DFT results

## β-Si3N4(0001) surface with 6.0 NH2 and 6.0 NH groups per nm², surface N atom (bonded to 2 H and Si, and to Al of the adsorbate; donating an H bond to N; level with the adsorbate-free surface's top heavy atom) beside intact adsorbed AlMe2(OiPr), areal coverage of 0.67 per square nanometer
r2SCAN on r2SCAN+rVV10 geometries results
ground-state q_Bader(N): -1.73 e
Bader charge on N in the core-hole state, including the charge of the hole: -1.51 e

## α-quartz SiO2 [P3221], N on O's site next to S on O's site, charge -1, atom: N with 2 Si at 1.61 to 1.63 Å, part of the defect
DFT (r2SCAN) results
N Bader charge q (ground state): -2.21 e

## aluminium nitride, substitutional P on the Al site, net charge -2 e
DFT (r2SCAN) results
mean Bader charge per atom for 2 N atoms lying 1.8 Å from the defect center: -2.24 e
mean Bader charge per atom for 2 Al atoms lying 2.5 Å from the defect center: 2.40 e
q_Bader(N) for one atom 2.6 Å from the defect center: -2.35 e
q_Bader(N) for one atom 2.9 Å from the defect center: -2.31 e
mean Bader charge per atom for 2 Al atoms lying 2.9 Å from the defect center: 2.39 e
mean Bader charge per atom for 2 Al atoms lying 3.1 Å from the defect center: 2.40 e